Computed values

Within r2SCAN+rVV10, a freestanding (101)-oriented ZrO₂ thin film 8 cation layers thick, cut from the ferroelectric orthorhombic Pca2_1 phase (polar axis c, with 1 × (O²⁻ added on the positive face and O²⁻ taken off on the negative face) per 37 Å² cell) (remark: the same calculation in HSE06 missed its lab check; the k-mesh can miss a band edge) is found to have an ionisation potential from the bulk valence band maximum at the positively polarised face of 6.75 eV and an ionization energy (IE) from the bulk VBM at the face with negative polarization charge of 5.54 eV.
Within ωB97M-V/SMD//B3LYP-D4, water-induced Ge–O bond scission in aqueous Ge(OH)₃-OGe(OH)₃ (a molecular model of GeO₂) (3 further explicit waters, in pure water, associative path) (remark: this method missed its lab check) is found to have a reactant-complex free energy at 25 °C, referenced to the free reactants of 1.5 kJ/mol, a Gibbs energy change from the separated reactants to the first intermediate (adduct) at 25 °C of 28.8 kJ/mol, a relative Gibbs energy of the adduct INT2 (25 °C, separated reactants as zero) of 49.2 kJ/mol, a Gibbs free energy of the third intermediate (adduct) relative to the separated reactants at 25 °C of 27.2 kJ/mol, a relative Gibbs energy of TS4 (Ge-O bond breaking, 25 °C, separated reactants set to zero) of 32.2 kJ/mol and a ΔG of the product complex vs. separated reactants (25 °C) of 11.5 kJ/mol.
Within HSE06 (partly with r2SCAN force constants) + T-matrix and Boltzmann transport, interstitial As in diamond cubic Si [Fd-3m] (charge +1, no free-carrier scattering, 1e20 defects/cm³) (remark: the same calculation in r2SCAN missed its lab check on dopants that give free carriers; from a small supercell, whose images affect the defect strongly) is found to have a reduction in lattice thermal conductivity at 300 K of 64 % and an extra thermal resistivity at T = 300 K of 10 m K/kW.
The reaction O-MoCl4* + H2O + H2O → O-MoCl3(OH)* + HCl + H2O (co-reactant's ligand exchange; following O-H* + MoCl5 → O-MoCl4* + HCl; the grafted Mo is bonded to one O of the surface) on SiO₂(101) surface (α-cristobalite) bearing 4.9 OH/nm² as single silanols (1.63 nm² cell) was studied in HSE06-D3(BJ)//r2SCAN+rVV10 with a CCSD(T) cluster correction (remark: not checked against measurements), where its co-adsorption energy of the two molecules in the initial state, with negative values meaning binding equals -1.37 eV, its overall reaction energy, from separated reactants to separated products equals 0.08 eV, its energy of the adsorbed products relative to the separated reactants, before desorption equals -0.74 eV and its total E_des of the two product gases equals 0.83 eV.
Within LC-ωPBE-D3(BJ)/SMD//B3LYP-D4, the aqueous cleavage of the Si-Si bond of SiH-Si at a corner of a ten-atom cage cut from silicon and capped with H, as on a (111) face (a cluster model of silicon) by water (3 further explicit waters, in pure water, associative path) (remark: this method missed its lab check) is found to have a Gibbs free energy of activation ΔG‡ at 25 °C for the greatest climb from the reactants or any previously reached minimum of 151.5 kJ/mol and a per-bond log10 TST rate (rate in s⁻¹) in water alone at T = 25 °C of -13.7.
an extra O atom in amorphous W2C (mean over cells, no tunneling) was studied in r2SCAN + harmonic transition-state theory (remark: not checked against measurements; an unconverged hop may be higher; for H in metallic glasses such barriers are mostly above the measured ones; a learned potential made the glass; may be off by several orders of magnitude), where its log10 diffusivity (m²/s, 25 °C) equals -48.3, its log10 diffusivity (m²/s, 100 °C) equals -39.9 and its log10 diffusivity (m²/s, 400 °C) equals -25.1.
Within transition-state theory on rev-vdW-DF2//r2SCAN+rVV10, tetraisopropoxohafnium adsorbed on bare TiN(100) slab (1.78 nm² cell) (remark: not checked against measurements) is found to have an Arrhenius parameter Ea of molecular desorption at 250 °C of 3.35 eV, a log10(k_des/s⁻¹) for molecular desorption at 150 °C of -16.4, a log10(k_des/s⁻¹) for molecular desorption at 250 °C of -8.7, a log10(k_des/s⁻¹) for molecular desorption at 350 °C of -3.6 and a log10(k_des/s⁻¹) for molecular desorption at 450 °C of 0.1.
an antiparallel bilayer of GaS on H-MoTe2 with its upper layer shifted 7/12 of the cell's long diagonal from AbA AccA stacking (sites lettered from the bottom, anions in capitals, strained to a common lattice, AbA BaaB is at 1/3) was studied in r2SCAN+rVV10 (remark: not checked against measurements), where its energy relative to AbA BaaB stacking equals 18.48 meV per unit cell, its van der Waals gap (distance between facing atomic planes) equals 3.506 angstrom and its potential step ΔV (upper minus lower vacuum) equals 36.5 mV.
interstitial H in amorphous In-Ga-Zn-O with an In:Ga:Zn atomic ratio of 1:3:2 (charge -1, with H bonded to Zn at 1.68 Å, Zn at 1.72 Å, and 2.40 Å from the nearest O) was studied in r²SCAN (remark: a learned potential made the glass; this method's wavenumbers just missed their lab check), where its frequency of the highest harmonic H mode equals 1564 cm⁻¹ and its net atomic charge of H from Bader analysis equals -0.45 e.
Within r2SCAN-D4/SMD//B3LYP-D4, Si–H bond scission by OH⁻(aq) in the SiGe model cluster Si(GeH₃)(OH)₂–H (3 further explicit waters, etchant at 1 mol/L, associative path) (remark: this method missed its lab check) is found to have a reactant-complex free energy at 25 °C, referenced to the free reactants of -18.1 kJ/mol, a Gibbs free energy of the first transition state (Si-O bond formation) relative to the separated reactants at 25 °C of 32.2 kJ/mol, a ΔG(INT) vs. separated reactants (adduct, 25 °C) of 2.0 kJ/mol, a G_rel of the second TS (Si–H bond rupture with H transfer, 25 °C, zero at the isolated reactants) of 29.3 kJ/mol and a ΔG of the product complex vs. separated reactants (25 °C) of -106.4 kJ/mol.
Within HSE06 on r2SCAN geometries, an O atom (bonded to 1 In, 1 Ga and 2 Zn; 2.57 Å from the defect) at an O vacancy (charge 0; the missing O was bonded to 1 In, 2 Ga and 1 Zn; nearest metals Ga at 1.6 Å, Ga at 1.7 Å, Zn at 1.8 Å, In at 2.8 Å and Ga at 3.2 Å) in In-Ga-Zn oxide (amorphous, 1:3:6 metal atomic ratio) (remark: such values missed their lab check; a learned potential made the glass) is found to have a ¹⁷O NMR quadrupolar coupling parameter C_Q of -2.88 MHz.
A Ga atom (bonded to 6 O; to 5 O without the defect; 2.35 Å from the defect) at interstitial H (charge -1; as a hydroxyl; nearest metals Ga at 2.3 Å, Ga at 2.5 Å, In at 2.7 Å, Ga at 2.9 Å and In at 3.1 Å) in amorphous In-Ga oxide (In:Ga = 1:2) was studied in HSE06 on r2SCAN geometries (remark: such values missed their lab check; a learned potential made the glass; metals trap two of the electrons, and in HSE06 such forms are almost never as stable as charge +1), where its ⁷¹Ga C_Q equals 10.8 MHz.
Within r²SCAN, Nb [Im3̄m] (in tension along [100], other stresses relaxed) (remark: past the first instability in r2SCAN) is found to have a lowest normal-mode frequency of a small supercell at tensile strain ε = 7.5% (centre-of-mass translations omitted, negative for an unstable mode) of 1.57 THz, a lowest normal-mode frequency of a small supercell at tensile strain ε = 10% (centre-of-mass translations omitted, negative for an unstable mode) of 0.98 THz and a lowest normal-mode frequency of a small supercell at tensile strain ε = 17.5% (centre-of-mass translations omitted, negative for an unstable mode) of -1.68 THz.
La₂Rh₂In [P4/mbm] (r2SCAN structure) was studied in LAK + Boltzmann transport with a constant mean free path (remark: the same calculation in r2SCAN missed its lab check), where its apparent carrier conc. n_Hall at 295 K (from magnitude of avg. RH) equals 2.66 ×10²² cm⁻³ and its Hall-effect mobility at 295 K per nm of carrier mean free path equals 1.01 cm²/Vs.
Within r2SCAN+rVV10, the reaction Mo(CO)6 → Mo(CO)6* (between the inhibitors) at a full inhibitor layer of (dimethylamino)trimethylsilane (bound by SiMe3(NMe2) → SiC5H14N* + ½ H2; 2.0 per nm²) on pristine W(110) (1.48 nm² cell) (remark: not checked against measurements; the inhibitors move aside, over an unknown barrier) is found to have a ΔE_rxn (separated reactants → adsorbed products) of -3.82 eV.
Within PBE0-D3(BJ) on r2SCAN+rVV10 geometries, one Kr atom in methyl-terminated OSG (SiCOH) with Me/Si ≈ 0.33 (Si₃₀C₁₀O₅₅H₃₀ cell) (at one cell's bottleneck, centred 1.23 Å from the nearest atom of the undisturbed glass, closest contact Kr to H 2.73 Å) (remark: not checked against measurements; the glass is a bond-switching model) is found to have a gas permeation barrier, taken as the maximum insertion energy along the easiest path through the glass with respect to the free gas of 0.79 eV and a percolation barrier for diffusion through the glass, measured from the deepest site of 1.08 eV.
Within a collision-limit estimate on r2SCAN-D4//PBE0-D3(BJ), the gas-phase reaction GaCl2(NHtBu) → GaCl2 + NHtBu (remark: not checked against measurements) is found to have a common logarithm of an upper bound on the high-pressure-limit rate constant in s⁻¹ at 200 °C of -15.2, a common logarithm of an upper bound on the high-pressure-limit rate constant in s⁻¹ at 300 °C of -9.1 and a common logarithm of an upper bound on the high-pressure-limit rate constant in s⁻¹ at 400 °C of -4.9.
Within ωB97M-V/SMD//B3LYP-D4, F⁻-induced Si–N bond scission in Si(NHSiH₃)₂(NH₂)-NHSiH₃ (a cluster representing silicon nitride) in water (3 further explicit waters, etchant at 1 mol/L, associative path) (remark: this method missed its lab check; ωB97M-V's Si-N barriers are far below those from measured etch rates) is found to have a gas-phase electronic contribution to ΔG‡ at 25 °C of -38.9 kJ/mol, a continuum solvation contribution to the Gibbs energy of activation at 25 °C of 40.7 kJ/mol, a ZPE contribution to ΔG‡ at 25 °C of 11.9 kJ/mol, a thermal contribution to the activation enthalpy (excluding zero-point energy) at 25 °C of -5.6 kJ/mol and an entropic contribution (−TΔS‡) to the Gibbs free energy of activation at 25 °C of 69.1 kJ/mol.
A H atom occupying a N lattice site (HN) in wurtzite AlN [P6₃mc] (charge -1, 1 unpaired electron, H relaxed off the site, like an interstitial beside a vacancy) was studied in PBEsol (partly with r2SCAN force constants) + T-matrix (remark: not checked against measurements; the defect's scattering is probably a little low; a weak resonance can come from the cell's size; leaves out scattering by the defect's spin or reorientation; the change in the bonds probably reaches beyond the atoms calculated; from a small supercell, whose images affect the defect strongly), where its resonance frequency for phonon scattering equals 3.3 THz.
Within HSE06, an adsorbed Mo atom on an isolated MoS₂ monolayer (2H polytype) with both in-plane lattice constants expanded by 4% (remark: depends on the cell's size; the same atoms are lower as another defect; not checked against measurements) is found to have a zero-charge defect formation energy, bcc molybdenum metal reservoir of 3.92 eV, a zero-charge formation energy in Mo-rich growth conditions of 3.92 eV and a zero-charge formation energy in S-rich growth conditions of 6.69 eV.
the exchange reaction ScBr₃(g) + SiH₂Cl₂(g) → ScBr₂Cl(g) + SiH₂BrCl(g) was studied in PW6B95-D3(BJ)//ωB97X-D3(BJ) (remark: not checked against measurements), where its enthalpy of reaction at 298 K equals 6.1 kJ/mol.
Within HSE06, the Sn–vacancy complex (SnC–VC) in diamond (C) (in the lowest form on its migration path) (remark: depends on the cell's size; the same calculation in r2SCAN missed its lab check) is found to have a P_min (q = -2, EF at VBM), lowest principal value of the elastic dipole tensor Pij (P > 0 for expansion) of 2.1 eV, an intermediate principal double-force moment of the defect (elastic dipole, positive = expansive), charge -2, Fermi level at the top of the valence band of 48.9 eV and a largest principal elastic dipole component, q = -2, Fermi level referenced to and set at the VBM (positive sign for lattice dilation) of 48.9 eV.
The reaction GaCl* + 2 F* → GaF2Cl(g) at the added Ga atom (originally bonded to 6 F) on GaF3(01-12) with one added GaF3 unit (2.01 nm² cell) was studied in HSE06-D3(BJ)//r2SCAN+rVV10 (remark: not checked against measurements), where its desorption energy of the etching product equals 2.43 eV.
The reaction SiH4(g) + H* → SiH3* + H2(g) (exchange with a surface group; the molecule's Si atom gives one of its own H atoms to the leaving group, and takes the surface's) at a surface C atom at a step's edge on step-and-terrace 4H-SiC(0001) surface, H-covered, with a step height of one bilayer (2.62 nm² cell) was studied in r2SCAN+rVV10 (remark: the saddle covers only a later part of the step), where its lower bound on the TS imaginary frequency equals 1119 cm⁻¹.